Calculated properties

crystal  symmetry  system  method  remark  result
Ge  P-3m1  Cr substituting for Ge, 1 in 36  optB86b-vdW+SOC  doubtful: the moment doesn't fit the electron count, so bands are partly filled on this k-mesh  net spin moment of the cell 2.624 μB; largest spin moment on one atom 2.821 μB; largest orbital moment on one atom, in size 0.018 μB
La2IrPd  P21/m  (010) surface, 6.5 Å film  DFT-PBEsol  -  density of states within about 0.2 eV of the Fermi level 0.803 states/eV per atom
Al₂Cu₅V  Pmmm, No. 47  neutral Al-on-Cu antisite defect (Al_Cu) (next to 4 Al, 2 Cu and 2 V), 32-atom cell  r2SCAN+rVV10  -  density of states within about 0.4 eV of the Fermi level 0.316 states/eV per atom; net spin moment of the cell 0.000 μB; largest spin moment on one atom 1.961 μB
TiMnF₆  Fm-3m, No. 225  -  WC  doubtful: it includes the strain energy of another functional's geometry  formation energy -2.97 eV per atom
D03-ordered AlFe₃  -  Pd incorporated on the Al sublattice (Pd_Al), 1 in 8  PBEsol+DMFT  -  largest lasting moment of a d shell in the paramagnet 2.197 μB; largest instantaneous moment of a d shell 2.536 μB
CdSrAsI  R-3m, No. 166  2D slab, 2 layers  rVV10  -  hole mass (harmonic mean over directions) 0.225 m_e
ordered Ga₀.₇₅Al₀.₂₅P₀.₇₅Sb₀.₂₅  R3m, No. 160  (11-20) facet, 7.9 Å film  DFT (r2SCAN)  -  ionization energy 5.29 eV
ordered In₀.₇₅Ga₀.₂₅Te₀.₁₂₅Se₀.₈₇₅  -  2D slab  HISS  doubtful  ionization energy 6.49 eV